Simulation summary

| Compound | Space group | Method | Result | measured |
|---|---|---|---|---|
| Zn3SeS2 | Cc | HSE06 | calculated energy gap 3.0 eV | - |
| 19H-SiC | - | r2SCAN | bulk elastic modulus 228 GPa | SiC (cubic, F-43m): bulk modulus 210 GPa (polycrystal, 293 K) |
| CdAsP | I212121 | r2SCAN+rVV10 | shear modulus 26 GPa; E 66 GPa | - |
| CoLaSb2 | P4/nmm | r2SCAN | net spin moment 0.0 Bohr magnetons per atom | - |
| VMgO3 | Cmcm | spin-polarised G₀W₀@HSE06 (with r2SCAN+U's spin-orbit coupling added) | conduction band edge spin splitting (HSE06+G0W0 with SOC) 0.00 eV; G0W0(HSE06) quasiparticle gap including SOC 5.20 eV; HSE06+G0W0+SOC energy of the lowest empty d level relative to the conduction band minimum 0.00 eV | - |
| Ti3Ni4As4 | Pm | r2SCAN+DMFT at 600 K with a fixed double counting | spectral weight on magnetic ions normalised to the total at the poorer edge of the DMFT energy gap, assigned 0 if there is no gap or a broad band sets it 0.00 % | - |
| Ti3ON | C2/m | r2SCAN | mass density 5.16 g/cm3; energy relative to the most stable decomposition products 58 meV/atom; crystal binding energy relative to isolated atoms 6.28 eV atom⁻¹; total density of states (TDOS) at E_F 0.57 per eV per atom | - |
| K2CN2 | C2/m | r2SCAN+rVV10 | calculated energy gap 3.9 eV | - |